DFT results

With HSE06 on r2SCAN geometries, we obtain for a Ga atom (bonded to 4 O; 2.99 Å from the defect) at an O vacancy holding one H (charge +1; as H on metal; the missing O was bonded to 1 Ga and 2 Zn; nearest metals Ga at 1.7 Å, Zn at 2.0 Å, Zn at 2.1 Å, Ga at 3.0 Å and Zn at 3.4 Å) in amorphous Ga-Zn-O with Ga:Zn = 1:2 (remark: such values missed their lab check; a learned potential made the glass) a quadrupole coupling C_Q of ⁷¹Ga of 8.3 MHz.
Calculations on a Ga atom (neighbours O at 1.81, 1.84 and 1.93 Å; H at 1.60 Å; nearest metal Ga at 3.05 Å; 1.6 Å from the defect) at an O vacancy holding two H (charge +2; as one H on metal and a hydroxyl; the missing O was bonded to 1 In, 1 Ga and 1 Zn; nearest metals Ga at 1.7 Å, In at 2.3 Å, Zn at 2.4 Å, In at 3.3 Å and Zn at 3.4 Å) in a-InGaZnO (In:Ga:Zn = 2:1:2) with HSE06 on r2SCAN geometries (remark: such values missed their lab check; a learned potential made the glass) yield a quadrupole coupling C_Q of ⁷¹Ga of 24.0 MHz and a field-gradient asymmetry η of 0.80.
Calculations on a Ga atom (bonded to 4 O; 3.12 Å from the defect) at an O vacancy holding one H (charge -1; as H on metal; the missing O was bonded to 1 In and 3 Ga; nearest metals Ga at 1.8 Å, Ga at 2.0 Å, In at 2.5 Å, Ga at 2.5 Å and Ga at 3.1 Å) in a-InGaZnO (In:Ga:Zn = 1:4:1) with LAK on r2SCAN geometries (remark: such values missed their lab check; a learned potential made the glass; metals trap two of the electrons, and in HSE06 such forms are almost never as stable as charge +1) yield a quadrupole coupling C_Q of ⁷¹Ga of 15.9 MHz.
With HSE06 on r2SCAN geometries, we obtain for a Ga atom (bonded to 4 O at 1.82 to 1.89 Å) (the higher in coupling of 2 such) in amorphous Ga-Zn-O with Ga:Zn = 1:1 (defect-free quenched configuration #7) (remark: such values missed their lab check; a learned potential made the glass) a quadrupole coupling C_Q of ⁷¹Ga of -13.4 MHz.
With r²SCAN, we obtain for a Ga atom (bonded to 5 O; 3.56 Å from the defect) at an O vacancy (charge +2; the missing O was bonded to 3 Ga; nearest metals Ga at 1.7 Å, Ga at 2.1 Å, Ga at 2.8 Å, Ga at 3.1 Å and Ga at 3.6 Å) in non-crystalline Ga₂O₃ (remark: such values missed their lab check; a learned potential made the glass; includes a lasting rearrangement of the glass) a quadrupole coupling C_Q of ⁷¹Ga of -21.3 MHz and a field-gradient asymmetry η of 0.65.
With r²SCAN, we obtain for a Ga atom (bonded to 4 O; to 5 O without the defect; 2.63 Å from the defect) at an O vacancy with one H 2.9 Å away (charge -1; as H on metal; the missing O was bonded to 2 In and 2 Ga; the metals nearest to the vacant site are Zn at 0.9 Å, In at 2.2 Å, In at 2.4 Å, Ga at 2.6 Å and Zn at 3.4 Å) in amorphous In-Ga-Zn oxide (In:Ga:Zn = 2:3:1) (remark: such values missed their lab check; a learned potential made the glass; metals trap two of the electrons, and in HSE06 such forms are almost never as stable as charge +1) a quadrupole coupling C_Q of ⁷¹Ga of 21.3 MHz and a field-gradient asymmetry η of 0.53.
With LAK on r2SCAN geometries, we obtain for a Ga atom (bonded to 6 O; 3.48 Å from the defect) at interstitial H (charge -1; as H on metal; nearest metals In at 1.8 Å, In at 2.1 Å, In at 3.1 Å, Ga at 3.3 Å and Ga at 3.3 Å) in amorphous In-Ga oxide (In:Ga = 1:1) (remark: such values missed their lab check; a learned potential made the glass; usually not the lowest form at this charge; includes a lasting rearrangement of the glass) a quadrupole coupling C_Q of ⁷¹Ga of -16.4 MHz.
With HSE06 on r2SCAN geometries, we obtain for a Ga atom (bonded to 4 O; 2.91 Å from the defect) at an O vacancy with one H 2.7 Å away (charge -1; as H on metal; the missing O was bonded to 1 Ga and 2 Zn; the metals nearest to the vacant site are Ga at 1.4 Å, Zn at 1.8 Å, Ga at 2.9 Å, Zn at 3.4 Å and Ga at 3.7 Å) in amorphous InGaZnO4 of low density (5.53 g/cm³) (remark: such values missed their lab check; a learned potential made the glass; metals trap two of the electrons, and in HSE06 such forms are almost never as stable as charge +1) a quadrupole coupling C_Q of ⁷¹Ga of -9.4 MHz.
With LAK on r2SCAN geometries, we obtain for a Ga atom (bonded to 4 O; to 5 O without the defect; 3.08 Å from the defect) at an O vacancy (charge +2; the missing O was bonded to 3 Ga; nearest metals Ga at 2.1 Å, Ga at 2.4 Å, Ga at 3.0 Å, Ga at 3.1 Å and Ga at 3.6 Å) in amorphous In-Ga oxide (In:Ga = 1:5) (remark: such values missed their lab check; a learned potential made the glass; includes a lasting rearrangement of the glass) a quadrupole coupling C_Q of ⁷¹Ga of -8.0 MHz.
With HSE06 on r2SCAN geometries, we obtain for a Ga atom (with a share of the trapped electrons; neighbours O at 1.86, 1.87 and 1.92 Å; nearest metal In at 2.64 Å; 1.7 Å from the defect) at an O vacancy (charge 0; the missing O was bonded to 1 In, 1 Ga and 1 Zn; nearest metals In at 1.3 Å, Ga at 1.7 Å, Zn at 3.2 Å, In at 3.4 Å and Zn at 3.5 Å) in a-InGaZnO (In:Ga:Zn = 1:2:1) (remark: such values missed their lab check; a learned potential made the glass; includes a lasting rearrangement of the glass) a quadrupole coupling C_Q of ⁷¹Ga of -13.9 MHz and a field-gradient asymmetry η of 0.79.
With r²SCAN, we obtain for a Ga atom (bonded to 4 O at 1.82 to 1.91 Å) in a-InGaZnO (In:Ga:Zn = 1:1:4) (defect-free quenched configuration #6) (remark: such values missed their lab check; a learned potential made the glass) a quadrupole coupling C_Q of ⁷¹Ga of 14.6 MHz and a field-gradient asymmetry η of 0.59.
With HSE06 on r2SCAN geometries, we obtain for a Ga atom (bonded to 4 O; 3.09 Å from the defect) at an O vacancy holding one H (charge -1; as H on metal; the missing O was bonded to 3 Ga; nearest metals Ga at 1.6 Å, In at 2.2 Å, Ga at 2.3 Å, Ga at 2.9 Å and Ga at 3.4 Å) in amorphous In-Ga-O with In:Ga = 1:2 (remark: such values missed their lab check; a learned potential made the glass; metals trap two of the electrons, and in HSE06 such forms are almost never as stable as charge +1) a quadrupole coupling C_Q of ⁷¹Ga of 22.1 MHz.
Calculations on a Ga atom (bonded to 4 O; 3.62 Å from the defect) at interstitial H (charge -1; as H on metal; nearest metals Ga at 1.6 Å, Ga at 1.6 Å, Ga at 2.9 Å, Ga at 3.0 Å and Ga at 3.3 Å) in amorphous Ga-Zn-O with Ga:Zn = 5:1 with r²SCAN (remark: such values missed their lab check; a learned potential made the glass; usually not the lowest form at this charge; the sign means little, as η is near 1) yield a quadrupole coupling C_Q of ⁷¹Ga of -18.9 MHz and a field-gradient asymmetry η of 0.98.
With r²SCAN, we obtain for a Ga atom (bonded to 4 O at 1.81 to 1.94 Å) (the higher in coupling of 2 such) in amorphous Ga-Zn-O with Ga:Zn = 2:1 (defect-free quenched configuration #7) (remark: such values missed their lab check; a learned potential made the glass) a quadrupole coupling C_Q of ⁷¹Ga of 21.2 MHz and a field-gradient asymmetry η of 0.63.
Calculations on a Ga atom (neighbours O at 1.83, 1.83, 1.90 and 1.92 Å; nearest metal In at 3.22 Å; 2.23 Å from the defect) at interstitial H (charge +1; as a hydroxyl; nearest metals Ga at 2.2 Å, Ga at 2.5 Å, In at 2.7 Å, In at 2.8 Å and Ga at 2.8 Å) in amorphous In-Ga oxide (In:Ga = 2:1) with LAK on r2SCAN geometries (remark: such values missed their lab check; a learned potential made the glass) yield a quadrupole coupling C_Q of ⁷¹Ga of -16.4 MHz and a field-gradient asymmetry η of 0.77.
Calculations on a Ga atom (bonded to 5 O; 2.77 Å from the defect) at an O vacancy holding one H (charge -1; as H on metal; the missing O was bonded to 3 In and 1 Ga; nearest metals Ga at 1.7 Å, In at 1.9 Å, In at 2.4 Å, In at 2.5 Å and In at 3.6 Å) in amorphous In-Ga-O with In:Ga = 3:1 with r²SCAN (remark: such values missed their lab check; a learned potential made the glass; it may ionize in a larger cell; metals trap two of the electrons, and in HSE06 such forms are almost never as stable as charge +1) yield a quadrupole coupling C_Q of ⁷¹Ga of 6.1 MHz and a field-gradient asymmetry η of 0.30.